Calculated properties

compound	space group	method	result
AlN2Nb	P3m1	DFT (r2SCAN)	density of states within about 0.2 eV of the Fermi level 0.451 states/eV per atom; mean Fermi velocity 3.007 10⁵ m/s; Drude plasma energy (mean over directions) 3.182 eV; Drude plasma energy (in the basal plane) 3.170 eV; Drude plasma energy (along c) 3.205 eV; resistivity times mean free path, ρλ (mean over directions) 16.38 10⁻¹⁶ Ω m²
La2InCu	Fm-3m	MACE-MPA-0 (machine-learned potential)	formation energy -0.3 eV/atom
Al4Ga3InSb8	R3m	hybrid DFT (HSE06)	mean electron effective mass 0.07 m_e
Al4Hf6NbTa	C2/m	HSEsol	density of states within about 0.4 eV of the Fermi level 0.624 states/eV per atom; energy of mixing from Hf3NbAl2 and Hf3TaAl2 in the P-3m1 structure -0.113 meV/atom